Computed values

Compound, Case, Theory, r_O–Al (extra reactant–reactant bond) [Å], Mayer bond order (MBO) of the additional O–Al bond linking the reactants, sum of Hirshfeld charges on the atoms of the first reactant [e]
the reactant complex of the gas-phase ligand exchange MoO2(acac)2 + Al(CH3)2Cl → MoO2(acac)Cl + Al(acac)(CH3)2, singlet; acac: acetylacetonate, ωB97X-V, 1.92, 0.51, 0.34